First-principles data

* TaC/1.8 nm HfO2/0.7 nm SiO2 gate stack (cap plane: 1 Ti, O plane: 3 N): PBE work of separation (WoS) 6.66 J/m²
* Σ5(210) Cu bicrystal with Ag at the boundary: PBE work of separation (WoS) 2.22 J/m², energy of segregation -0.543 eV per solute, strengthening/embrittling energy (positive if embrittling) 0.234 eV per solute, segregation energy ΔE_seg for the least favourably bound solute atom -0.543 eV
* TiN gate on 1.8-nm-thick HfO2 and 0.7-nm-thick SiO2 with 3 oxygen-plane and 4 contact-plane vacancies, a capping plane containing 1 Al and 2 Zr, and a second plane containing 4 O: PBE work of separation (WoS) 5.47 J/m²
* Y-doped Ag Σ11(113) grain boundary: our DFT code (PBE) work of separation (WoS) 1.63 J/m², segregation energy ΔE_seg for the least favourably bound solute atom -0.192 eV, excess volume per GB area ΔV/A 0.746 Å
* MoC/1.8 nm HfO2/0.7 nm SiO2 gate stack (cap plane: 1 Al, O plane: 2 N): PBEsol work of separation (WoS) 6.30 J/m²
* TiC/HfO2(2.2 nm)/SiO2(0.4 nm) (cap plane: 1 La, O-plane vacancies: 3, contact-plane vacancies: 4, 2nd plane: 1 N + 2 O): PBE work of separation (WoS) 7.98 J/m²
* WC on 2.2 nm HfO2 and 0.75 nm SiO2, oxygen plane with 1 C and 2 N: PBEsol rigid separation work of separation (WoS) 7.96 J/m²
* HfN metal gate on 1.8 nm of HfO2 over 0.7 nm of SiO2 with 1 zirconium atom(s) in the capping plane and with 3 oxygen-plane and 4 contact-plane sites vacant: PBEsol rigid separation work of separation (WoS) 8.48 J/m²
* NiSi2 on Si, type B, 1/3 P in plane 0, doped to 3 × 10²⁰ cm⁻³: PBEsol work of separation (WoS) 2.57 J/m², Fermi level depth in the slab's bands 0.00 eV
* Sc3Si5/Si interface at a doping concentration of 3 × 10²⁰ cm⁻³: our DFT code (LDA) work of separation (WoS) 2.85 J/m², Fermi level depth in the slab's bands 0.021 eV, log10 of the n-type specific contact resistivity -9.41 Ω cm², log₁₀ of the contact resistivity for p-type doping -8.54 Ω cm²
* Σ7(21-30) titanium bicrystal with two Ni impurity atoms at the interface: PBE work of separation (WoS) 3.40 J/m², energy of segregation -0.924 eV per solute, segregation energy ΔE_seg for the least favourably bound solute atom -1.06 eV
* CoSi2 on Si, type B, doped to 3 × 10²⁰ cm⁻³: PBEsol work of separation (WoS) 3.16 J/m², Fermi level depth in the slab's bands 0.00 eV
* NbN on 1.4 nm HfO2 and 0.8 nm SiO2, oxygen plane with 3 N, contact plane with 2 Hf and 2 Ti, second plane with 4 C: PBEsol work of separation (WoS) 7.18 J/m²
* Rh on 1-plane BeTe on Si(110): PBEsol work of separation (WoS) 2.16 J/m²
* scandium-first Zr3Si5 on silicon doped at 3 × 10²⁰ per cm³ (1/3 aluminum in atomic layer 1): PBEsol work of separation (WoS) 2.76 J/m²
* Σ5(210) Cu bicrystal with P at the boundary: our DFT code (PBE) work of separation (WoS) 2.10 J/m², energy of segregation -0.895 eV per solute, segregation energy ΔE_seg for the least favourably bound solute atom -0.895 eV
* Σ5(310) Ni boundary containing B and Ta solutes: VASP (PBEsol) work of separation (WoS) 5.15 J/m², energy of segregation -1.24 eV per solute, strengthening/embrittling energy (positive if embrittling) -0.561 eV per solute
* Au Σ5(210) with Ca and Y: our DFT code (PBE) work of separation (WoS) 1.65 J/m², energy of segregation -0.613 eV per solute, excess volume per GB area ΔV/A 1.70 Å
* (10-12) twin boundary in Ru with co-segregated Ge and Si: VASP (PBEsol) work of separation (WoS) 5.45 J/m², strengthening/embrittling energy (positive if embrittling) 0.915 eV per solute, excess volume per GB area ΔV/A 0.743 Å
* Σ5(210) Cu boundary containing B and Nb solutes: our DFT code (PBE) work of separation (WoS) 3.09 J/m², energy of segregation -1.60 eV per solute, excess volume per GB area ΔV/A 0.945 Å
* Ru Σ7(21-30) grain boundary with B and Ta solutes: VASP (PBEsol) work of separation (WoS) 5.88 J/m², energy of segregation -1.71 eV per solute, strengthening/embrittling energy (positive if embrittling) -0.128 eV per solute
* contact with 3 atomic layers of ZnS sandwiched between Au and GaP(110): PBEsol work of separation (WoS) 1.35 J/m²
* Ag Σ5(310) with Zr: our DFT code (PBE) work of separation (WoS) 1.54 J/m², segregation energy ΔE_seg for the least favourably bound solute atom -0.448 eV, excess volume per GB area ΔV/A 1.06 Å
* TaN on 2.4 nm HfO2 and 0.7 nm SiO2, oxygen plane with 3 N, contact plane with 4 Hf: PBE work of separation (WoS) 7.35 J/m²
* Σ5(210) Cu boundary containing B and Ca solutes: VASP (PBEsol) work of separation (WoS) 2.61 J/m², energy of segregation -1.54 eV per solute, excess volume per GB area ΔV/A 1.09 Å
* Cu Σ5(100) twist with Y: VASP (PBEsol) work of separation (WoS) 2.50 J/m², energy of segregation -1.55 eV per solute, segregation energy ΔE_seg for the least favourably bound solute atom -1.55 eV, excess volume per GB area ΔV/A 1.03 Å
* La on 3-plane MgS on Ge(110): PBEsol work of separation (WoS) 1.29 J/m²
* Cu Σ5(210) with B and Zr: our DFT code (PBE) work of separation (WoS) 3.06 J/m², energy of segregation -1.59 eV per solute, excess volume per GB area ΔV/A 1.02 Å
* Ru Σ7(21-30) GB + B: PBE work of separation (WoS) 5.11 J/m², strengthening/embrittling energy (positive if embrittling) -0.429 eV per solute, segregation energy ΔE_seg for the least favourably bound solute atom -2.01 eV, excess volume per GB area ΔV/A 0.380 Å
* contact with 2 atomic layers of ZnSe sandwiched between Al and GaAs(110): PBEsol work of separation (WoS) 1.11 J/m²
* lanthanum-first Y3Si5 on silicon doped at 3 × 10²⁰ per cm³ (3/3 tin in atomic layer 1): PBEsol work of separation (WoS) 2.73 J/m², Fermi level depth in the slab's bands 0.00 eV
* junction between titanium and the (110) face of GaP: PBEsol work of separation (WoS) 8.40 J/m², pinning factor S 0.083